DFT results

Y3Ag4Al4 (Immm) | r2SCAN | average volume per atom: 20.8 A^3/atom
ordered Hg0.4Cd0.4Zn0.2Te (I-4m2) | HSE06+D3 | average volume per atom: 32.3 A^3/atom
Cs2MnBr5 (P4/mmm) | r²SCAN+rVV10 | average volume per atom: 36.9 A^3/atom
BiCaO3 (R3) | r2SCAN | average volume per atom: 14.9 A^3/atom
PtMg2Ge2 (C2/m) | r2SCAN | average volume per atom: 18.2 A^3/atom
ordered In0.875Al0.125As (F-43m) | r2SCAN | average volume per atom: 27.7 A^3/atom
Zn2Ni (P4/mmm) | r2SCAN | average volume per atom: 14.6 A^3/atom
ordered Hf0.5Zr0.5O2 (P2_1) | r2SCAN | average volume per atom: 11.3 A^3/atom
ReSrN3 (C2/c) | r2SCAN | average volume per atom: 16.9 A^3/atom
Ca3SeO6 (R-3) | r2SCAN | average volume per atom: 12.2 A^3/atom
GaZnBa (P-6m2) | r²SCAN+rVV10 | average volume per atom: 28.1 A^3/atom
arsenopyrite-type RuAsS | HSE06 | average volume per atom: 15.9 A^3/atom